Computed values

[ωB97M-V/C-PCM//B3LYP-D4 with no outer waters and a literature proton hydration energy] formation of neutral [Pt(C5H7O2)(OH)(H2O)] and H⁺ from the [Pt(C5H7O2)(H2O)2]⁺ cation in water, ligand, in any protonation state: acetylacetonate (remark: the same calculation in ωB97M-V/SMD missed its lab check; a structure keeps a stray imaginary mode): pK_a at 25 °C = 1.4
[LC-ωPBE-D3(BJ)/SMD//B3LYP-D4 with no outer waters and a literature proton hydration energy] protolytic equilibrium [Sn(C3H2O4)(H2O)2] ⇌ H⁺ + [Sn(C3H2O4)(OH)]⁻ + H2O in aqueous medium, ligand, in any protonation state: malonate (remark: the same calculation in ωB97M-V/SMD missed its lab check; the method's mean absolute error on like measurements is 4.1 log units): pK_a at 25 °C = 3.1
[ωB97M-V/SMD//B3LYP-D4 with 12 explicit outer waters] protolytic equilibrium [Sb(C6H6O7)(OH)(H2O)] ⇌ [Sb(C6H4O7)(H2O)2]⁻ + H⁺ in aqueous medium, ligand, in any protonation state: citrate (remark: this method missed its lab check; the method's mean absolute error on like measurements is 1.6 log units): pK_a at 25 °C = 5.7, ΔG° of reaction at 25 °C = 32.3 kJ/mol
[LC-ωPBE-D3(BJ)/SMD//B3LYP-D4 with no outer waters and a literature proton hydration energy] the aqueous equilibrium [Ca(C4H4O6)(H2O)5] ⇌ [Ca(C4H4O6)(OH)(H2O)4]⁻ + H⁺, ligand, in any protonation state: L-tartrate (remark: the same calculation in ωB97M-V/SMD missed its lab check; the method's mean absolute error on like measurements is 4.1 log units): pK_a at 25 °C = 17.9
[ωB97M-V/SMD//B3LYP-D4 with 12 explicit outer waters] acid-base equilibrium Ba(C3H3O4)(H2O)8⁺ = Ba(C3H2O4)(H2O)6⁰ + 2 H2O + H⁺ in aqueous medium, ligand, in any protonation state: malonate (remark: this method missed its lab check; the method's mean absolute error on like measurements is 1.6 log units): pK_a at 25 °C = 6.0, ΔG° of reaction at 25 °C = 34.2 kJ/mol
[r²SCAN-D4/SMD//B3LYP-D4 with 12 explicit outer waters] formation of neutral [Mg(C2H4NO2)(OH)(H2O)3] and H⁺ from the [Mg(C2H4NO2)(H2O)4]⁺ cation in water, ligand, in any protonation state: glycinate (remark: the same calculation in ωB97M-V/SMD missed its lab check; the method's mean absolute error on like measurements is 2.6 log units): pK_a at 25 °C = 8.4
[r²SCAN-D4/SMD//B3LYP-D4 with no outer waters and a literature proton hydration energy] deprotonation of [Ti(C6H5O2)(OH)(H2O)4]²⁺ in water to give [Ti(C6H4O2)(OH)(H2O)4]⁺ and H⁺, ligand, in any protonation state: catecholate (remark: the same calculation in ωB97M-V/SMD missed its lab check; the method's mean absolute error on like measurements is 4.0 log units): pK_a at 25 °C = -4.9
[PBE0-D3(BJ)/SMD//B3LYP-D4 with no outer waters and a literature proton hydration energy] the aqueous equilibrium [Mg(H3SiO4)(H2O)5]⁺ ⇌ [Mg(H3SiO4)(OH)(H2O)4] + H⁺, ligand, in any protonation state: silicate (remark: the same calculation in ωB97M-V/SMD missed its lab check; the method's mean absolute error on like measurements is 4.1 log units): pK_a at 25 °C = 13.7